DFT results

ordered Hg0.5Zn0.5SnAs2 (space group I-4, #82), using the HgZnSn2Sb4 cell parameters
functional: PET-OMAD-S (machine-learned potential)
remark: without LO-TO splitting
highest phonon wavenumber at q = 0 (without LO–TO splitting): 169 cm-1

Si2GeSn (space group Cm), -0.5% uniaxial strain along [010]
functional: GFN1-xTB (tight binding)
remark: without LO-TO splitting
highest phonon wavenumber at q = 0 (without LO–TO splitting): 470 cm-1